First-principles data

Calculations on Sr$_{3}$Co$_{2}$O$_{5}$Br$_{2}$ (space group I4/mmm, No. 139) with PBEsol (remark: doubtful) yield a cell length c of 26.30 Å.
With WC, we obtain for Pb$_{2}$SnNb$_{3}$O$_{9}$ (space group P4/mmm, No. 123) ([001], [100] shear strain component = +4.5%) an electronic DOS in a window of about ±0.4 eV centered on the Fermi energy of 0.335 states/eV per atom.
Calculations on a nanosheet of VTe$_{2}$ (vanadium ditelluride) (in the MoTe$_{2}$ lattice) with PBEsol yield a highest spin magnetic moment among all atomic sites of 0.873 μB.
Calculations on MgCu$_{2}$Se$_{2}$ (space group P$\bar{4}$m2, No. 115) with PBE+D3(BJ) yield a V/N of 19.3 A^3/atom.
With PBE, we obtain for SnGe$_{2}$Se$_{3}$ (space group C2/m, No. 12) (pressure: 6 GPa) a largest Ge–ligand distance in the first coordination shell of 2.804 Å and a dilatation ΔV/V of -8.971 %.
Calculations on a nanosheet of Sn$_{2}$GeCdO$_{4}$ with r2SCAN (remark: without LO-TO splitting) yield a top zone-centre optical mode of 552 cm^-1.
With PBE, we obtain for Au$_{6}$InSn (space group Pmm2, No. 25) (in the Cu$_{6}$InSn lattice) (remark: doubtful) an electronic DOS in a window of about ±0.2 eV centered on the Fermi energy of 0.309 states/eV per atom.
Calculations on ThRh (space group Cmcm) with PBEsol yield a V/N of 22.4 A^3/atom.